Computed values

SevenNet-0 (machine-learned potential) run on tetragonal Sr₄Hf₃RuO₁₂ (strontium hafnium ruthenium oxide) (P4/mmm, #123) finished: cell volume per atom = 13.8 Å3/atom
DFT-PBEsol run on orthorhombic MgIr₂Sn₂ intermetallic (Pmmn, #59) finished: cell volume per atom = 18.6 Å3/atom
DFT (LDA) run on Ba2MgS2Br2 (I4/mmm), +3.6% biaxial strain in the (001) plane finished: cell volume per atom = 28.8 Å3/atom
DFT-r2SCAN run on tetragonal Sn₄PbSe₅ (tin lead selenide) (I4/m, #87) finished: cell volume per atom = 27.7 Å3/atom